Computed values

Q: What does r²SCAN+rVV10 with HSE06 band edges give for a PdCoO$_{2}$(01$\bar{1}$2)/cubic gallium nitride (110) Schottky contact (remark: this method failed a lab check: a barrier's change between two metals on one substrate)?
A: The n-type SBH is 1.12 eV and the p-type SBH is 1.88 eV.

Q: What does r²SCAN+rVV10 give for praseodymium oxybromide (001) grown on barium zincate (01$\bar{1}$2)?
A: The work of separation per unit area is 0.87 J m⁻², the shortest interatomic distance across the interface is 2.39 Å and the interfacial dipole shift is 1.48 eV.

Task: estimate the HSE06 with spin–orbit coupling result for the interface of Si$_{1-x}$Ge$_{x}$ (x = 0.25) with Si$_{1-x}$Ge$_{x}$ (x = 0.40625), coherently strained to (001)-oriented Si.
Answer: conduction band offset (Si$_{0.59375}$Ge$_{0.40625}$ relative to Si$_{0.75}$Ge$_{0.25}$) 0.060 eV, valence band offset (Si$_{0.75}$Ge$_{0.25}$ relative to Si$_{0.59375}$Ge$_{0.40625}$) -0.164 eV, calculated energy gap of Si$_{0.75}$Ge$_{0.25}$ 0.935 eV and calculated energy gap of Si$_{0.59375}$Ge$_{0.40625}$ 0.831 eV

Q: What does r²SCAN+rVV10 with HSE06 band edges give for GaS on SnS (remark: this method failed a lab check: barrier for holes)?
A: The valence band offset (SnS relative to GaS) is 1.736 eV.

Task: estimate the r²SCAN+rVV10 with dielectric-dependent hybrid r²SCAN band edges result for P-4m2 AlInP2(100) [zincblende (110)] on I-42d ZnSnP2(110) (remark: not checked against measurements).
Answer: valence band offset (AlInP$_{2}$ relative to ZnSnP$_{2}$) -0.37 eV and conduction band offset (AlInP$_{2}$ relative to ZnSnP$_{2}$) 0.23 eV

Q: What does r²SCAN+rVV10 give for N-terminated ditantalum nitride (11$\bar{2}$1) (ε-Fe2N structure) with a CuAu(101) overlayer?
A: The interface separation energy is 2.03 J m⁻², the effective work of adhesion min(W$_{sep}$, 2γ_metal) is 2.03 J m⁻², the angle of contact is 64 deg and the equilibrium interfacial distance d$_{0}$ is 1.65 Å.

Task: estimate the r²SCAN with HSE06 band edges result for NbIr3 on 6H-SiC(000-1) (remark: this method failed its lab check).
Answer: n-type SBH 0.48 eV and p-type SBH 2.43 eV

Q: What does r²SCAN+rVV10 give for magnesium fluoride (101) grown on ruthenium(0001) (remark: this method missed its lab check)?
A: The clamped-ion relative permittivity of the film in the thickness direction is 1.98.

Task: estimate the r²SCAN+rVV10 result for Fm-3m VH2(111) on Fm-3m SrO(100).
Answer: shortest interatomic distance across the interface 2.00 Å and interfacial dipole shift 2.80 eV

Q: What does r2SCAN give for Co$_{3}$Lu on amorphous hafnium oxide (remark: a learned potential made the glass)?
A: The Φ$_{m}$,vac (separated metal slab) is 3.185 eV and the unrelaxed work of adhesion is 3.261 J m⁻².

Q: What does r²SCAN+rVV10 with dielectric-dependent hybrid r²SCAN band edges give for the indium phosphide (110)/cadmium germanium arsenide (110) heterojunction (remark: not checked against measurements)?
A: The valence band offset (InP relative to CdGeAs$_{2}$) is -0.47 eV and the conduction band offset (InP relative to CdGeAs$_{2}$) is 0.61 eV.

Q: What does r²SCAN+rVV10 give for CaMgC$_{2}$O$_{6}$(10$\bar{1}$1) grown on ZnPtF$_{6}$(01$\bar{1}$2)?
A: The work of separation per unit area is 0.69 J m⁻², the shortest interatomic distance across the interface is 1.97 Å and the interfacial dipole shift is -1.76 eV.

Task: estimate the r²SCAN+rVV10 result for tantalum dioxide (101) grown on potassium manganese fluoride (111) (remark: this method failed a lab check: work of separation).
Answer: work of separation per unit area 1.59 J m⁻²

Q: What does r²SCAN+rVV10 give for gadolinium oxide (110) grown on indium arsenide (110)?
A: The work of separation per unit area is 0.65 J m⁻², the shortest interatomic distance across the interface is 2.13 Å and the interfacial dipole shift is -1.58 eV.

Q: What does r²SCAN+rVV10 give for trigonal silicon nitride (10$\bar{1}$0) grown on gallium arsenide (110)?
A: The work of separation per unit area is 1.28 J m⁻², the shortest interatomic distance across the interface is 1.98 Å and the interfacial dipole shift is -0.18 eV.

Task: estimate the r²SCAN with HSE06 band edges result for Cd$_{2}$SeTe(001) covered by CaSn$_{3}$ (remark: this method failed its lab check).
Answer: n-type SBH -0.37 eV and p-type SBH 1.47 eV